DFT results

Task: estimate the r²SCAN+D3(BJ) result for C9H9ClN2O2 in P-1 (+0.8% biaxial strain in the (001) plane).
Answer: maximum distance from Cl to its first-shell neighbors 1.747 Å and strain perpendicular to the (001) plane -0.824 %

Task: estimate the HSE06+D3 result for C₆Cl₂N₂S₄ in P2₁/c (+1.2% equibiaxial strain in (001)).
Answer: maximum distance from Cl to its first-shell neighbors 1.702 Å

Task: estimate the rVV10 result for C₁₈H₁₂ClN₃O₃ in P1̄ (at a pressure of 8 GPa).
Answer: maximum distance from Cl to its first-shell neighbors 1.747 Å and volume change -21.31 %

Task: estimate the HSE06+D3 result for C₃H₉ClSi in P2₁/m (+1% equibiaxial strain in (100)).
Answer: maximum distance from Cl to its first-shell neighbors 2.100 Å and strain perpendicular to the (100) plane -0.370 %

Task: estimate the rev-vdW-DF2 result for CrSCl in Pmmn (+1% equibiaxial strain in (001)).
Answer: maximum distance from Cl to its first-shell neighbors 2.365 Å and strain perpendicular to the (001) plane -1.132 %

Task: estimate the GGA-PBEsol result for LaCN2Cl in P21/m (-1.2% biaxial strain in the (001) plane).
Answer: maximum distance from Cl to its first-shell neighbors 3.449 Å and strain perpendicular to the (001) plane 1.062 %

Q: What does r²SCAN+D3(BJ) give for SiCl₂F₃I in Cmce (at a pressure of 1 GPa)?
A: The maximum distance from Cl to its first-shell neighbors is 2.513 Å and the volume change is -6.843 %.

Task: estimate the r²SCAN+D3(BJ) result for Ag₂TeCl₆ in R3̄ (-0.5% equibiaxial strain in (112̄0)) (remark: doubtful).
Answer: maximum distance from Cl to its first-shell neighbors 2.931 Å

Q: What does HSE06+D3 give for InTlCl₆ in C2 (-3.6% equibiaxial strain in (001))?
A: The maximum distance from Cl to its first-shell neighbors is 2.580 Å and the strain perpendicular to the (001) plane is 1.373 %.

Task: estimate the HSE06+D3 result for GaSCl in Amm2 (-0.75% biaxial strain in the (001) plane).
Answer: maximum distance from Cl to its first-shell neighbors 2.122 Å and strain perpendicular to the (001) plane 0.041 %

Task: estimate the HSE06+D3 result for SnCl₃Br in Pmn2₁ (at a pressure of 1 GPa).
Answer: maximum distance from Cl to its first-shell neighbors 2.291 Å and volume change -14.20 %

Q: What does rev-vdW-DF2 give for AsFCl₂ in Cm (at a pressure of 4 GPa)?
A: The maximum distance from Cl to its first-shell neighbors is 2.271 Å and the volume change is -20.24 %.